Calculated properties

Within DD-PBE0 on HSE06 geometries, the W_Hf-Al_Zr complex in ordered Hf0.5Zr0.5O2 (Pc) (polar orthorhombic phase, Hf and Zr in alternate (001) planes, charge +2, spin 1/2, about C1 symmetry, nucleus: W with 7 O at 1.83 to 2.20 Å, part of the defect, 3.27 Å from the atom with the most spin) (remark: transition-metal guests' couplings missed their lab check; the PAW potential made test molecules' isotropic parts too large; the isotropic part lacks core polarization) is found to have an isotropic component of the ¹⁸³W hyperfine interaction of -1.59 MHz.